Calculated properties

ZrCu3S4 [P-43m], on the lattice of TiCu3S4 by DFT-PBEsol (remark: doubtful: the average over energy may be far from the value at the Fermi level itself, and can even change the other way) -> density of states within about 0.2 eV of the Fermi energy 0.882 states/eV per atom
intermetallic Pd2AuSn2 [P3m1, no. 156] by r2SCAN-L -> density of states within about 0.2 eV of the Fermi energy 0.320 states/eV per atom
intermetallic Ta2PtCu3 [R-3m, no. 166] by DFT (r2SCAN) -> density of states within about 0.2 eV of the Fermi energy 0.964 states/eV per atom
intermetallic Mo3Ru [P4/mmm, no. 123], using the Ta3Ru cell parameters by revTPSS -> density of states within about 0.2 eV of the Fermi energy 1.288 states/eV per atom, avg. Fermi velocity vF 3.094 10⁵ m/s
Ti2VAlN2 [Imm2] by HISS (remark: doubtful: the average over energy may be far from the value at the Fermi level itself, and can even change the other way) -> density of states within about 0.2 eV of the Fermi energy 0.382 states/eV per atom
ScNiC2 [Amm2], on the lattice of LaNiC2 by revTPSS -> density of states within about 0.2 eV of the Fermi energy 0.406 states/eV per atom, avg. Fermi velocity vF 3.108 10⁵ m/s
ε1-Cu3Ge, -1.5% equibiaxial strain in (001) by r2SCAN+SOC -> density of states within about 0.2 eV of the Fermi energy 0.269 states/eV per atom, energy difference ΔE with respect to the unstrained lattice 3.271 meV/atom, mean in-plane stress σ∥ (positive = tensile) -2.819 GPa
Cu3Au-type SnPt3, -0.5% equibiaxial strain in (111) by hybrid DFT (HSE06) -> density of states within about 0.2 eV of the Fermi energy 0.231 states/eV per atom, avg. Fermi velocity vF 3.626 10⁵ m/s, energy difference ΔE with respect to the unstrained lattice 0.833 meV/atom, mean in-plane stress σ∥ (positive = tensile) -1.703 GPa